{"formula": "Ag2 Eu1 Te2", "sg": "P-3m1, #164", "xc": "r2SCAN+rVV10", "magnetisation [T]": 0.58}
{"formula": "La3 Mg2 Rh3", "sg": "P6_3/mcm, #193", "xc": "DFT (r2SCAN)", "magnetisation [T]": 0.040, "spin polarisation at Fermi level [%]": -3}
{"formula": "Cd2 Cl8 Pu1 Rb1", "sg": "P-1, #2", "xc": "r2SCAN+rVV10", "magnetisation [T]": 0.17}
{"formula": "La5Pt2Sb", "sg": "I4/mcm", "xc": "DFT (r2SCAN)", "magnetisation [T]": 0.026, "spin polarisation at Fermi level [%]": 6}
{"formula": "Fr2NbAtBr5", "sg": "I4mm", "xc": "r2SCAN+rVV10", "magnetisation [T]": 0.035}
{"formula": "Ga6 Mn1 Y2", "sg": "Fm-3m, #225", "xc": "DFT (r2SCAN)", "magnetisation [T]": 0.18, "spin polarisation at Fermi level [%]": 1}
{"formula": "Na2 Pa1 Sc2 Se6", "sg": "C2/m, #12", "xc": "r2SCAN+rVV10", "magnetisation [T]": 0.041}
{"formula": "C1 F11 N1 S3 Sb2", "sg": "P-1, #2", "xc": "r2SCAN+rVV10", "magnetisation [T]": 0.040}
{"formula": "Co1 Ni4 Pt3", "sg": "C2/m, #12", "xc": "DFT (r2SCAN)", "magnetisation [T]": 0.70, "spin polarisation at Fermi level [%]": -58}
{"formula": "Ag2 S3 U1", "sg": "C2/m, #12", "xc": "DFT (r2SCAN)", "magnetisation [T]": 0.17}
{"formula": "Pd2 Zn1 Zr3", "sg": "P4mm, #99", "xc": "DFT (r2SCAN)", "magnetisation [T]": 0.063, "spin polarisation at Fermi level [%]": -22}
{"formula": "TaV2Se4S2", "sg": "P3m1", "xc": "r2SCAN+rVV10", "magnetisation [T]": 0.043, "spin polarisation at Fermi level [%]": -50}
{"formula": "Fe1 Pd1 Rh1", "sg": "I4mm, #107", "xc": "DFT (r2SCAN)", "magnetisation [T]": 1.24, "spin polarisation at Fermi level [%]": -38}
{"formula": "Nb1 Pt2 Ti1", "sg": "P4/mmm, #123", "xc": "DFT (r2SCAN)", "magnetisation [T]": 0.13, "spin polarisation at Fermi level [%]": 11}
{"formula": "Ti2Co12P7", "sg": "P-6", "xc": "DFT (r2SCAN)", "magnetisation [T]": 0.37, "spin polarisation at Fermi level [%]": 35}
{"formula": "Cr1 Mn2 Pt1", "sg": "P4/mmm, #123", "xc": "DFT (r2SCAN)", "magnetisation [T]": 0.81, "spin polarisation at Fermi level [%]": -41}
{"formula": "Cs1 Pd1 Pu2 S4", "sg": "Cmcm, #63", "xc": "DFT (r2SCAN)", "magnetisation [T]": 0.52, "spin polarisation at Fermi level [%]": 77}
{"formula": "F3 Mn2 O1", "sg": "C2/m, #12", "xc": "r2SCAN+U", "magnetisation [T]": 1.13, "spin polarisation at Fermi level [%]": 100}
{"formula": "Gd3 Mg2 O14 Sb3", "sg": "R-3m, #166", "xc": "DFT (r2SCAN)", "magnetisation [T]": 0.30}
{"formula": "K4 La1 Np3 S8", "sg": "R-3m, #166", "xc": "r2SCAN+rVV10", "magnetisation [T]": 0.32}
{"formula": "Ni5 Pt4", "sg": "C2/m, #12", "xc": "DFT (r2SCAN)", "magnetisation [T]": 0.58, "spin polarisation at Fermi level [%]": -72}
{"formula": "Ac3 Na3 S8 U1", "sg": "R-3m, #166", "xc": "r2SCAN+rVV10", "magnetisation [T]": 0.056}
{"formula": "RbCuAsCl6", "sg": "C2", "xc": "r2SCAN+rVV10", "magnetisation [T]": 0.046}
{"formula": "Ca3 Co8 P8 Y1", "sg": "P4/mmm, #123", "xc": "DFT (r2SCAN)", "magnetisation [T]": 0.25, "spin polarisation at Fermi level [%]": 14}
{"formula": "Eu2 In1 Pt2", "sg": "C2/c, #15", "xc": "DFT (r2SCAN)", "magnetisation [T]": 1.37, "spin polarisation at Fermi level [%]": 53}
{"formula": "C2 Ce1 Rh1", "sg": "P4_3, #78", "xc": "DFT (r2SCAN)", "magnetisation [T]": 0.20, "spin polarisation at Fermi level [%]": 74}
{"formula": "Cl9 Cr2 K1 Rb3", "sg": "P-3m1, #164", "xc": "r2SCAN+U+rVV10", "magnetisation [T]": 0.20}
{"formula": "Cl6 K1 Mg1 V1", "sg": "C2/c, #15", "xc": "r2SCAN+U+rVV10", "magnetisation [T]": 0.099}
{"formula": "Cu1 Rh2 Sb1", "sg": "Fm-3m, #225", "xc": "DFT (r2SCAN)", "magnetisation [T]": 0.042, "spin polarisation at Fermi level [%]": 28}
{"formula": "Cs2U2NpSe6", "sg": "C2/m", "xc": "r2SCAN+rVV10", "magnetisation [T]": 0.26}
{"formula": "Cl1 F6 K3 Re1", "sg": "P4/mbm, #127", "xc": "DFT (r2SCAN)", "magnetisation [T]": 0.17}
{"formula": "Ni1 Pt3 Sn1", "sg": "Pnma, #62", "xc": "DFT (r2SCAN)", "magnetisation [T]": 0.19, "spin polarisation at Fermi level [%]": -44}